Relaxed structures from a DFT study of atomic N adsorbed on Ir(111) precovered with 7.8 CO per nm²

They can include metastable forms and reference structures, such as a clean host or a free molecule. Learned potentials proposed many of the starting structures, and made any amorphous part.

A slab (C8Ir96NO8), relaxed in rev-vdW-DF2 with the first 64 atoms held:
113
Lattice="10.9144 0 0 -5.4572 9.4522 0 0 0 27.5" pbc="T T F"
Ir 1.364 0.788 6
Ir 4.093 0.788 6
Ir 6.822 0.788 6
Ir 9.55 0.788 6
Ir 0 3.151 6
Ir 2.729 3.151 6
Ir 5.457 3.151 6
Ir 8.186 3.151 6
Ir -1.364 5.514 6
Ir 1.364 5.514 6
Ir 4.093 5.514 6
Ir 6.822 5.514 6
Ir -2.729 7.877 6
Ir 0 7.877 6
Ir 2.729 7.877 6
Ir 5.457 7.877 6
Ir 0 0 8.228
Ir 2.729 0 8.228
Ir 5.457 0 8.228
Ir 8.186 0 8.228
Ir -1.364 2.363 8.228
Ir 1.364 2.363 8.228
Ir 4.093 2.363 8.228
Ir 6.822 2.363 8.228
Ir -2.729 4.726 8.228
Ir 0 4.726 8.228
Ir 2.729 4.726 8.228
Ir 5.457 4.726 8.228
Ir -4.093 7.089 8.228
Ir -1.364 7.089 8.228
Ir 1.364 7.089 8.228
Ir 4.093 7.089 8.228
Ir 0 1.575 10.456
Ir 2.729 1.575 10.456
Ir 5.457 1.575 10.456
Ir 8.186 1.575 10.456
Ir -1.364 3.938 10.456
Ir 1.364 3.938 10.456
Ir 4.093 3.938 10.456
Ir 6.822 3.938 10.456
Ir -2.729 6.301 10.456
Ir 0 6.301 10.456
Ir 2.729 6.301 10.456
Ir 5.457 6.301 10.456
Ir -4.093 8.665 10.456
Ir -1.364 8.665 10.456
Ir 1.364 8.665 10.456
Ir 4.093 8.665 10.456
Ir 1.364 0.788 12.684
Ir 4.093 0.788 12.684
Ir 6.822 0.788 12.684
Ir 9.55 0.788 12.684
Ir 0 3.151 12.684
Ir 2.729 3.151 12.684
Ir 5.457 3.151 12.684
Ir 8.186 3.151 12.684
Ir -1.364 5.514 12.684
Ir 1.364 5.514 12.684
Ir 4.093 5.514 12.684
Ir 6.822 5.514 12.684
Ir -2.729 7.877 12.684
Ir 0 7.877 12.684
Ir 2.729 7.877 12.684
Ir 5.457 7.877 12.684
Ir 8.182 4.716 14.842
Ir -0.001 0.012 14.893
Ir 8.178 0.009 14.91
Ir 1.372 2.353 14.879
Ir 4.109 2.363 14.897
Ir 6.824 2.353 14.928
Ir 9.553 2.353 14.92
Ir -0.005 4.728 14.89
Ir 2.738 4.728 14.882
Ir 5.456 4.723 14.942
Ir -1.342 7.087 14.926
Ir 1.358 7.092 14.904
Ir 4.099 7.087 14.888
Ir 6.823 7.074 14.889
Ir -2.705 9.445 14.881
Ir 0.013 9.44 14.957
Ir 2.731 1.57 17.026
Ir 1.367 3.918 17.03
Ir 2.742 6.294 17.037
Ir -4.088 8.657 17.034
Ir 4.122 8.661 17.039
Ir -1.31 3.914 17.09
Ir 6.799 3.926 17.115
Ir -2.733 6.329 17.092
Ir 0.065 1.56 17.299
Ir 5.449 1.587 17.258
Ir 8.226 1.554 17.276
Ir 4.057 3.955 17.284
Ir 0.047 6.258 17.282
Ir 5.436 6.348 17.297
Ir -1.409 8.649 17.287
Ir 1.415 8.631 17.278
N -2.711 4.719 18.203
C 0.406 1.508 19.117
C 5.372 1.624 19.106
C 8.344 1.752 19.11
C 3.691 4.05 19.098
C 0.056 5.928 19.103
C 5.549 6.529 19.131
C 1.644 8.47 19.105
C -1.705 8.556 19.114
O 0.654 1.477 20.246
O 3.446 4.138 20.224
O 0.05 5.693 20.234
O 1.794 8.365 20.247
O -1.904 8.475 20.25
O 5.325 1.641 20.26
O 8.43 1.907 20.251
O 5.633 6.649 20.277

A slab (C8Ir96NO8), relaxed in rev-vdW-DF2 with the first 64 atoms held:
113
Lattice="10.9144 0 0 -5.4572 9.4522 0 0 0 27.5" pbc="T T F"
Ir 1.364 0.788 6
Ir 4.093 0.788 6
Ir 6.822 0.788 6
Ir 9.55 0.788 6
Ir 0 3.151 6
Ir 2.729 3.151 6
Ir 5.457 3.151 6
Ir 8.186 3.151 6
Ir -1.364 5.514 6
Ir 1.364 5.514 6
Ir 4.093 5.514 6
Ir 6.822 5.514 6
Ir -2.729 7.877 6
Ir 0 7.877 6
Ir 2.729 7.877 6
Ir 5.457 7.877 6
Ir 0 0 8.228
Ir 2.729 0 8.228
Ir 5.457 0 8.228
Ir 8.186 0 8.228
Ir -1.364 2.363 8.228
Ir 1.364 2.363 8.228
Ir 4.093 2.363 8.228
Ir 6.822 2.363 8.228
Ir -2.729 4.726 8.228
Ir 0 4.726 8.228
Ir 2.729 4.726 8.228
Ir 5.457 4.726 8.228
Ir -4.093 7.089 8.228
Ir -1.364 7.089 8.228
Ir 1.364 7.089 8.228
Ir 4.093 7.089 8.228
Ir 0 1.575 10.456
Ir 2.729 1.575 10.456
Ir 5.457 1.575 10.456
Ir 8.186 1.575 10.456
Ir -1.364 3.938 10.456
Ir 1.364 3.938 10.456
Ir 4.093 3.938 10.456
Ir 6.822 3.938 10.456
Ir -2.729 6.301 10.456
Ir 0 6.301 10.456
Ir 2.729 6.301 10.456
Ir 5.457 6.301 10.456
Ir -4.093 8.665 10.456
Ir -1.364 8.665 10.456
Ir 1.364 8.665 10.456
Ir 4.093 8.665 10.456
Ir 1.364 0.788 12.684
Ir 4.093 0.788 12.684
Ir 6.822 0.788 12.684
Ir 9.55 0.788 12.684
Ir 0 3.151 12.684
Ir 2.729 3.151 12.684
Ir 5.457 3.151 12.684
Ir 8.186 3.151 12.684
Ir -1.364 5.514 12.684
Ir 1.364 5.514 12.684
Ir 4.093 5.514 12.684
Ir 6.822 5.514 12.684
Ir -2.729 7.877 12.684
Ir 0 7.877 12.684
Ir 2.729 7.877 12.684
Ir 5.457 7.877 12.684
Ir -2.727 4.727 14.836
Ir 8.196 0.002 14.937
Ir 10.903 0.003 14.915
Ir 9.552 2.345 14.924
Ir 1.361 2.356 14.875
Ir 4.106 2.364 14.885
Ir 6.837 2.354 14.901
Ir -0.001 4.732 14.89
Ir 2.746 4.736 14.896
Ir 5.456 4.73 14.923
Ir -1.342 7.089 14.935
Ir 1.369 7.097 14.919
Ir 4.096 7.092 14.916
Ir 6.814 7.08 14.896
Ir -2.728 9.438 14.88
Ir 0.004 9.433 14.915
Ir 2.744 1.571 17.024
Ir 5.448 1.585 17.045
Ir 1.381 3.926 17.034
Ir -4.072 8.659 17.044
Ir -1.31 3.919 17.084
Ir 6.793 3.903 17.095
Ir -2.725 6.336 17.093
Ir 2.739 6.274 17.063
Ir 0.064 1.595 17.29
Ir 8.174 1.583 17.292
Ir 4.075 3.903 17.296
Ir 0.049 6.263 17.299
Ir 5.456 6.296 17.281
Ir -1.406 8.678 17.306
Ir 1.357 8.661 17.253
Ir 4.123 8.651 17.27
N -2.712 4.721 18.188
C 0.362 1.767 19.11
C 8.095 1.86 19.119
C 3.921 3.704 19.129
C 0.029 5.963 19.122
C 5.713 6.175 19.109
C 4.216 8.648 19.115
C 1.282 8.666 19.102
C -1.716 8.803 19.126
O 0.565 1.899 20.24
O 5.905 6.069 20.243
O 8.055 2.067 20.254
O 3.819 3.562 20.271
O 0.001 5.749 20.257
O 1.223 8.671 20.255
O 4.281 8.663 20.268
O -1.943 8.874 20.257

A slab (C8Ir96NO8), relaxed in rev-vdW-DF2 with the first 64 atoms held:
113
Lattice="10.9144 0 0 -5.4572 9.4522 0 0 0 27.5" pbc="T T F"
Ir 1.364 0.788 6
Ir 4.093 0.788 6
Ir 6.822 0.788 6
Ir 9.55 0.788 6
Ir 0 3.151 6
Ir 2.729 3.151 6
Ir 5.457 3.151 6
Ir 8.186 3.151 6
Ir -1.364 5.514 6
Ir 1.364 5.514 6
Ir 4.093 5.514 6
Ir 6.822 5.514 6
Ir -2.729 7.877 6
Ir 0 7.877 6
Ir 2.729 7.877 6
Ir 5.457 7.877 6
Ir 0 0 8.228
Ir 2.729 0 8.228
Ir 5.457 0 8.228
Ir 8.186 0 8.228
Ir -1.364 2.363 8.228
Ir 1.364 2.363 8.228
Ir 4.093 2.363 8.228
Ir 6.822 2.363 8.228
Ir -2.729 4.726 8.228
Ir 0 4.726 8.228
Ir 2.729 4.726 8.228
Ir 5.457 4.726 8.228
Ir -4.093 7.089 8.228
Ir -1.364 7.089 8.228
Ir 1.364 7.089 8.228
Ir 4.093 7.089 8.228
Ir 0 1.575 10.456
Ir 2.729 1.575 10.456
Ir 5.457 1.575 10.456
Ir 8.186 1.575 10.456
Ir -1.364 3.938 10.456
Ir 1.364 3.938 10.456
Ir 4.093 3.938 10.456
Ir 6.822 3.938 10.456
Ir -2.729 6.301 10.456
Ir 0 6.301 10.456
Ir 2.729 6.301 10.456
Ir 5.457 6.301 10.456
Ir -4.093 8.665 10.456
Ir -1.364 8.665 10.456
Ir 1.364 8.665 10.456
Ir 4.093 8.665 10.456
Ir 1.364 0.788 12.684
Ir 4.093 0.788 12.684
Ir 6.822 0.788 12.684
Ir 9.55 0.788 12.684
Ir 0 3.151 12.684
Ir 2.729 3.151 12.684
Ir 5.457 3.151 12.684
Ir 8.186 3.151 12.684
Ir -1.364 5.514 12.684
Ir 1.364 5.514 12.684
Ir 4.093 5.514 12.684
Ir 6.822 5.514 12.684
Ir -2.729 7.877 12.684
Ir 0 7.877 12.684
Ir 2.729 7.877 12.684
Ir 5.457 7.877 12.684
Ir 8.183 0.002 14.843
Ir 5.456 0.004 14.932
Ir 4.1 2.349 14.883
Ir -1.341 2.36 14.925
Ir 1.358 2.366 14.902
Ir 6.83 2.357 14.891
Ir -2.709 4.734 14.904
Ir 2.716 4.716 14.87
Ir 5.476 4.739 14.891
Ir -1.357 7.079 14.941
Ir 1.359 7.085 14.901
Ir 4.091 7.086 14.89
Ir 6.827 7.077 14.904
Ir -5.453 9.449 14.89
Ir -2.721 9.439 14.888
Ir -0.003 4.716 14.96
Ir 2.746 1.573 17.035
Ir 4.11 3.941 17.022
Ir 6.825 3.934 17.038
Ir 2.742 6.263 17.022
Ir -4.1 8.652 17.04
Ir 8.185 1.602 17.101
Ir 1.358 8.649 17.119
Ir 4.129 8.636 17.107
Ir 0.059 1.533 17.276
Ir 5.444 1.64 17.301
Ir -1.377 3.906 17.269
Ir 1.436 3.922 17.299
Ir -2.759 6.297 17.271
Ir 0.051 6.318 17.271
Ir 5.413 6.289 17.301
Ir -1.377 8.702 17.265
N 2.748 9.446 18.222
C 0.164 1.185 19.092
C 5.615 1.914 19.121
C -1.491 3.716 19.108
C 1.784 3.837 19.113
C -2.888 6.298 19.113
C 5.072 6.256 19.12
C 0.234 6.438 19.11
C -1.561 8.928 19.096
O 0.24 0.939 20.218
O 2.015 3.772 20.244
O 4.817 6.241 20.247
O -1.683 9.091 20.234
O 5.744 2.109 20.253
O -1.547 3.579 20.254
O -2.97 6.302 20.265
O 0.355 6.518 20.256

A slab (C8Ir96NO8), relaxed in rev-vdW-DF2 with the first 64 atoms held:
113
Lattice="10.9144 0 0 -5.4572 9.4522 0 0 0 27.5" pbc="T T F"
Ir 1.364 0.788 6
Ir 4.093 0.788 6
Ir 6.822 0.788 6
Ir 9.55 0.788 6
Ir 0 3.151 6
Ir 2.729 3.151 6
Ir 5.457 3.151 6
Ir 8.186 3.151 6
Ir -1.364 5.514 6
Ir 1.364 5.514 6
Ir 4.093 5.514 6
Ir 6.822 5.514 6
Ir -2.729 7.877 6
Ir 0 7.877 6
Ir 2.729 7.877 6
Ir 5.457 7.877 6
Ir 0 0 8.228
Ir 2.729 0 8.228
Ir 5.457 0 8.228
Ir 8.186 0 8.228
Ir -1.364 2.363 8.228
Ir 1.364 2.363 8.228
Ir 4.093 2.363 8.228
Ir 6.822 2.363 8.228
Ir -2.729 4.726 8.228
Ir 0 4.726 8.228
Ir 2.729 4.726 8.228
Ir 5.457 4.726 8.228
Ir -4.093 7.089 8.228
Ir -1.364 7.089 8.228
Ir 1.364 7.089 8.228
Ir 4.093 7.089 8.228
Ir 0 1.575 10.456
Ir 2.729 1.575 10.456
Ir 5.457 1.575 10.456
Ir 8.186 1.575 10.456
Ir -1.364 3.938 10.456
Ir 1.364 3.938 10.456
Ir 4.093 3.938 10.456
Ir 6.822 3.938 10.456
Ir -2.729 6.301 10.456
Ir 0 6.301 10.456
Ir 2.729 6.301 10.456
Ir 5.457 6.301 10.456
Ir -4.093 8.665 10.456
Ir -1.364 8.665 10.456
Ir 1.364 8.665 10.456
Ir 4.093 8.665 10.456
Ir 1.364 0.788 12.684
Ir 4.093 0.788 12.684
Ir 6.822 0.788 12.684
Ir 9.55 0.788 12.684
Ir 0 3.151 12.684
Ir 2.729 3.151 12.684
Ir 5.457 3.151 12.684
Ir 8.186 3.151 12.684
Ir -1.364 5.514 12.684
Ir 1.364 5.514 12.684
Ir 4.093 5.514 12.684
Ir 6.822 5.514 12.684
Ir -2.729 7.877 12.684
Ir 0 7.877 12.684
Ir 2.729 7.877 12.684
Ir 5.457 7.877 12.684
Ir -2.722 4.723 14.843
Ir 0.021 0.013 14.91
Ir 5.436 0.002 14.887
Ir 8.198 0.016 14.885
Ir -1.361 2.356 14.922
Ir 1.375 2.361 14.943
Ir 4.078 2.369 14.904
Ir 6.827 2.365 14.891
Ir 0.006 4.717 14.899
Ir 5.455 4.725 14.896
Ir -4.089 7.093 14.892
Ir -1.362 7.09 14.898
Ir 1.374 7.076 14.871
Ir 4.089 7.085 14.877
Ir 2.734 4.719 14.958
Ir -2.732 9.449 14.952
Ir 5.472 1.566 17.032
Ir 0.039 6.313 17.031
Ir 5.44 6.313 17.023
Ir 1.37 8.658 17.017
Ir 4.096 8.652 17.027
Ir -1.338 3.924 17.116
Ir 6.806 3.915 17.112
Ir -2.717 6.304 17.113
Ir 2.765 1.561 17.247
Ir 8.142 1.514 17.31
Ir -0.026 1.557 17.27
Ir 4.154 3.949 17.293
Ir 1.343 3.966 17.272
Ir 2.742 6.357 17.305
Ir -4.105 8.599 17.297
Ir -1.301 8.614 17.307
N 8.191 4.714 18.235
C -0.155 1.49 19.114
C 2.873 1.515 19.092
C 7.804 1.485 19.126
C 4.452 4.042 19.118
C 1.211 4.144 19.112
C 2.799 6.725 19.117
C -4.212 8.27 19.116
C -1.004 8.412 19.122
O 2.934 1.479 20.246
O 2.846 6.973 20.245
O -4.266 8.038 20.247
O -0.24 1.445 20.265
O 7.556 1.468 20.255
O 4.648 4.128 20.254
O 1.133 4.268 20.258
O -0.805 8.262 20.25

A slab (C8Ir96O8), relaxed in rev-vdW-DF2 with the first 64 atoms held:
112
Lattice="10.9144 0 0 -5.4572 9.4522 0 0 0 27.5" pbc="T T F"
Ir 1.364 0.788 6
Ir 4.093 0.788 6
Ir 6.822 0.788 6
Ir 9.55 0.788 6
Ir 0 3.151 6
Ir 2.729 3.151 6
Ir 5.457 3.151 6
Ir 8.186 3.151 6
Ir -1.364 5.514 6
Ir 1.364 5.514 6
Ir 4.093 5.514 6
Ir 6.822 5.514 6
Ir -2.729 7.877 6
Ir 0 7.877 6
Ir 2.729 7.877 6
Ir 5.457 7.877 6
Ir 0 0 8.228
Ir 2.729 0 8.228
Ir 5.457 0 8.228
Ir 8.186 0 8.228
Ir -1.364 2.363 8.228
Ir 1.364 2.363 8.228
Ir 4.093 2.363 8.228
Ir 6.822 2.363 8.228
Ir -2.729 4.726 8.228
Ir 0 4.726 8.228
Ir 2.729 4.726 8.228
Ir 5.457 4.726 8.228
Ir -4.093 7.089 8.228
Ir -1.364 7.089 8.228
Ir 1.364 7.089 8.228
Ir 4.093 7.089 8.228
Ir 0 1.575 10.456
Ir 2.729 1.575 10.456
Ir 5.457 1.575 10.456
Ir 8.186 1.575 10.456
Ir -1.364 3.938 10.456
Ir 1.364 3.938 10.456
Ir 4.093 3.938 10.456
Ir 6.822 3.938 10.456
Ir -2.729 6.301 10.456
Ir 0 6.301 10.456
Ir 2.729 6.301 10.456
Ir 5.457 6.301 10.456
Ir -4.093 8.665 10.456
Ir -1.364 8.665 10.456
Ir 1.364 8.665 10.456
Ir 4.093 8.665 10.456
Ir 1.364 0.788 12.684
Ir 4.093 0.788 12.684
Ir 6.822 0.788 12.684
Ir 9.55 0.788 12.684
Ir 0 3.151 12.684
Ir 2.729 3.151 12.684
Ir 5.457 3.151 12.684
Ir 8.186 3.151 12.684
Ir -1.364 5.514 12.684
Ir 1.364 5.514 12.684
Ir 4.093 5.514 12.684
Ir 6.822 5.514 12.684
Ir -2.729 7.877 12.684
Ir 0 7.877 12.684
Ir 2.729 7.877 12.684
Ir 5.457 7.877 12.684
Ir -0.007 0.011 14.895
Ir 8.178 0.012 14.921
Ir 6.811 2.348 14.914
Ir 9.557 2.346 14.907
Ir 1.371 2.354 14.889
Ir 4.107 2.361 14.902
Ir 0.003 4.728 14.882
Ir 2.737 4.731 14.884
Ir 5.446 4.72 14.93
Ir 8.182 4.713 14.884
Ir -1.341 7.099 14.911
Ir 1.357 7.092 14.912
Ir 4.099 7.087 14.895
Ir 6.823 7.084 14.886
Ir -2.706 9.448 14.888
Ir 0.014 9.437 14.963
Ir 2.73 1.57 17.03
Ir -1.363 3.945 17.037
Ir 1.363 3.925 17.029
Ir -2.725 6.268 17.039
Ir 2.746 6.295 17.043
Ir -4.094 8.655 17.032
Ir 4.124 8.653 17.047
Ir 6.854 3.953 17.059
Ir 0.057 1.564 17.295
Ir 5.448 1.588 17.257
Ir 8.221 1.602 17.276
Ir 4.061 3.958 17.283
Ir 0.005 6.236 17.291
Ir 5.49 6.316 17.296
Ir -1.413 8.643 17.287
Ir 1.413 8.631 17.269
C 0.38 1.548 19.116
C 5.371 1.627 19.103
C 8.327 1.833 19.107
C 3.718 4.06 19.099
C -0.005 5.902 19.109
C 5.628 6.485 19.13
C -1.721 8.539 19.109
C 1.633 8.476 19.1
O 0.615 1.539 20.248
O 8.404 1.997 20.248
O 3.488 4.151 20.228
O -0.015 5.67 20.241
O 1.772 8.377 20.244
O -1.924 8.456 20.244
O 5.318 1.635 20.257
O 5.727 6.594 20.276
